Relaxed structures from a DFT study of the reaction SiH3N(CH3)2* → N(CH3)2* + SiH3* on Si-terminated NiSi2(111) precovered with 3.5 N(CH3)2 per nm²

They can include metastable forms and reference structures, such as a clean host or a free molecule. Learned potentials proposed many of the starting structures, and made any amorphous part.

A slab (C8H24N4Ni36Si72), relaxed in rev-vdW-DF2 with the first 54 atoms held:
144
Lattice="11.5344 0 0 -5.7672 9.9891 0 0 0 30" pbc="T T F"
Si 0 2.22 6
Si 3.845 2.22 6
Si 7.69 2.22 6
Si -1.922 5.55 6
Si 1.922 5.55 6
Si 5.767 5.55 6
Si -3.845 8.879 6
Si 0 8.879 6
Si 3.845 8.879 6
Ni 1.922 1.11 6.785
Ni 5.767 1.11 6.785
Ni 9.612 1.11 6.785
Ni 0 4.44 6.785
Ni 3.845 4.44 6.785
Ni 7.69 4.44 6.785
Ni -1.922 7.769 6.785
Ni 1.922 7.769 6.785
Ni 5.767 7.769 6.785
Si 0 0 7.57
Si 3.845 0 7.57
Si 7.69 0 7.57
Si -1.922 3.33 7.57
Si 1.922 3.33 7.57
Si 5.767 3.33 7.57
Si -3.845 6.659 7.57
Si 0 6.659 7.57
Si 3.845 6.659 7.57
Si 1.922 1.11 9.139
Si 5.767 1.11 9.139
Si 9.612 1.11 9.139
Si 0 4.44 9.139
Si 3.845 4.44 9.139
Si 7.69 4.44 9.139
Si -1.922 7.769 9.139
Si 1.922 7.769 9.139
Si 5.767 7.769 9.139
Ni 0 0 9.924
Ni 3.845 0 9.924
Ni 7.69 0 9.924
Ni -1.922 3.33 9.924
Ni 1.922 3.33 9.924
Ni 5.767 3.33 9.924
Ni -3.845 6.659 9.924
Ni 0 6.659 9.924
Ni 3.845 6.659 9.924
Si 0 2.22 10.709
Si 3.845 2.22 10.709
Si 7.69 2.22 10.709
Si -1.922 5.55 10.709
Si 1.922 5.55 10.709
Si 5.767 5.55 10.709
Si -3.845 8.879 10.709
Si 0 8.879 10.709
Si 3.845 8.879 10.709
Si -1.89 3.31 12.29
Si 1.946 3.318 12.278
Si 5.805 3.306 12.279
Si -3.82 6.642 12.28
Si 0.026 6.645 12.289
Si 3.866 6.647 12.278
Si -5.747 9.978 12.285
Si -1.895 9.974 12.28
Si 1.955 9.971 12.29
Ni 0.031 2.205 13.048
Ni 3.877 2.207 13.041
Ni -1.897 5.532 13.049
Ni 5.791 5.528 13.04
Ni -3.818 8.863 13.041
Ni 7.736 2.193 13.065
Ni 1.948 5.536 13.056
Ni 0.028 8.866 13.05
Ni 3.871 8.862 13.051
Si 1.945 1.095 13.845
Si 5.803 1.094 13.848
Si 7.72 4.417 13.843
Si -1.891 7.75 13.849
Si 5.79 7.758 13.845
Si 9.661 1.084 13.912
Si 0.022 4.418 13.868
Si 3.865 4.426 13.851
Si 1.952 7.762 13.87
Si 3.883 2.202 15.419
Si 5.792 5.52 15.416
Si -3.817 8.861 15.436
Si 0.04 2.195 15.508
Si 7.766 2.166 15.513
Si -1.881 5.509 15.485
Si 1.954 5.536 15.466
Si 0.046 8.846 15.487
Si 3.893 8.868 15.512
Ni 1.977 1.089 16.125
Ni 5.806 1.09 16.13
Ni 0.039 4.423 16.135
Ni 7.716 4.409 16.122
Ni -1.89 7.743 16.137
Ni 5.804 7.724 16.123
Ni 1.965 7.755 16.137
Ni 9.702 1.069 16.187
Ni 3.879 4.412 16.151
Si -3.81 6.637 16.842
Si 1.936 3.312 16.891
Si 5.797 3.314 16.856
Si 3.859 6.643 16.896
Si -1.882 9.97 16.856
Si -0.001 6.638 17.03
Si 9.594 3.305 17.057
Si -5.607 9.886 17.118
Si 1.924 9.977 17.052
N 7.611 0.021 18.797
N 9.514 3.395 18.799
N 0.037 6.647 18.776
N -5.189 9.646 18.816
H 1.516 5.143 18.877
H 6.054 1.425 19.024
H 1.684 1.452 19.014
H -0.663 1.812 19.008
H 8.051 4.9 18.997
H 5.437 7.743 18.999
H 3.319 8.522 18.971
H -1.522 8.032 19.073
C 1.119 5.976 19.479
C 1.455 0.537 19.574
C 6.91 1.025 19.583
C -1.009 2.691 19.566
C 8.872 4.446 19.57
C -0.643 7.635 19.601
C 6.067 8.435 19.572
C 2.883 9.342 19.561
H 1.957 6.66 19.709
H 2.417 0.032 19.798
H 9.463 0.045 19.848
H -0.136 3.332 19.799
H -1.947 5.243 19.845
H -4.524 7.903 19.813
H 0.022 8.482 19.848
H 7.574 1.868 19.852
H 0.746 5.559 20.432
H 6.534 0.571 20.519
H 0.989 0.817 20.538
H 10.098 2.338 20.524
H 8.451 4.022 20.501
H -0.98 7.17 20.546
H 5.562 8.674 20.527
H 2.457 8.909 20.485
